dried non-crystalline SiO2 featuring exposed, strained Si sites and free OH groups at an areal density of 1.4 nm⁻², reaction O-H* + GeCl4 → O-GeCl3* + HCl, 1.45 nm² cell | optB88-vdW//r²SCAN+rVV10 (remark: not checked against measurements; one patch of a glass that a learned potential made; the slab has a lower form) | ΔE_rxn (separated reactants → adsorbed products) -0.49 eV | ΔE, separated reactants → separated products -0.17 eV | by-product desorption energy 0.33 eV
the reaction SiF2I2* → SiF2I* + I* on Co/Si-terminated CoSi(100) | RPBE//rev-vdW-DF2 (remark: not checked against measurements) | ΔE_rxn (species adsorbed separately) -1.48 eV
TiN(111), with a full layer of O in the places of the next N, and H on one O in three, reaction O-H* + Hf(NMe2)4 → O-Hf(NMe2)3* + HNMe2 (Hf(NMe2)4 = tetrakis(dimethylamido)hafnium) at a full inhibitor layer of trimethoxy(propyl)silane (bound by Si(nPr)(OMe)3 + H* → SiC5H13O2* + CH4O; 1.8 per nm²), 1.62 nm² cell | rev-vdW-DF2//r²SCAN+rVV10 (remark: not checked against measurements; a surface atom is drawn up, over an unknown barrier; the separated products may be too high) | ΔE, separated reactants → separated products 0.16 eV
Mo (110), bare, reaction MoCl5 → MoCl4* + Cl* at a full inhibitor layer of pivalic acid (bound by tBuCOOH → C5H9O* + O* + ½ H2; 2.6 per nm²), 1.54 nm² cell | rev-vdW-DF2//r²SCAN+rVV10 (remark: not checked against measurements; other bonds change too; the inhibitors move aside, over an unknown barrier) | ΔE_rxn (separated reactants → adsorbed products) -1.60 eV
step with initial state cyclo[C(CHC)CHCHCHCH]* and final state CHCHCHCHCCHC* on Ir (111) | rev-vdW-DF2 (remark: not checked against measurements) | ΔE_rxn (species adsorbed separately) 0.03 eV
CuCl2(001) slab, ligand transfer Cl* + H(Me2amd) → Me2amd* + HCl (Me2amd = N,N'-dimethylacetamidinate), which hands Me2amd to a top Cu atom (originally bonded to 4 Cl), 1.67 nm² cell | r²SCAN+rVV10 (remark: not checked against measurements; a lower magnetic state may exist; a surface atom is also pulled from its site; its electronic state is in doubt) | reaction energy to the adsorbed products, referenced to the separated reactants, excluding desorption 1.42 eV
bare Pt(111), reaction EtOH → OEt* + H* (by O-H scission; EtOH = ethanol), 1.07 nm² cell | r²SCAN+rVV10 (remark: not checked against measurements; its electronic state is in doubt) | ΔE, separated reactants → adsorbed products, annealed surface -0.41 eV
the reaction SiCl2I2* → SiCl2I* + I* on Si-terminated hexagonal MoSi2(10-11) | rev-vdW-DF2 (remark: not checked against measurements; the surface itself rearranges) | ΔE_rxn (species adsorbed separately) -1.38 eV